Formula & System & Theory & Remark & E_HOMO − E_vac of the slab after the reaction step with any gaseous product removed [eV] & E_LUMO − E_vac of the slab after reaction, with any gaseous byproduct removed [eV] & Outward dipole of the supercell after the reaction and removal of any gaseous by-product, minus that of the pre-reaction surface [e Å] \\
\hline
OH-terminated α-cristobalite SiO2(101) with 4.9 OH nm⁻² as single silanols & reaction La-O-H* + ZnEt2 → La-O-ZnEt* + C2H6 (next cycle's ligand exchange; following O-H* + LaCp3 → O-La(C5H5)2* + CpH and then O-La(C5H5)2* + H2O → O-La(C5H5)(OH)* + CpH and then O-La(C5H5)(OH)* + H2O → O-La(OH)2* + CpH; the grafted La is bonded to two O and two OH of the surface), periodic cell with a 1.63 nm² cross section & r2SCAN+rVV10 & the starting surface has a lower form & -5.77 & -1.31 & 0.21 \\